Calculated properties

compound  space group  functional  N(E) within ~0.2 eV of E_F [states/eV per atom]  mean Fermi velocity ⟨v_F⟩ [10⁵ m/s]
tetragonal IrPt2Sn  P4/mmm  r2SCAN  0.536  3.396